formula  case  method  remark  energy of the segregated solute minus that of the solute on a substitutional site in bulk Mo [eV]
Sc at the Σ19 (116)[1-10] symmetric tilt grain boundary in bcc Mo  substituting for Mo 2.7 Å from the boundary plane, one solute atom per 0.61 nm²  r2SCAN  this method missed its lab check  -0.42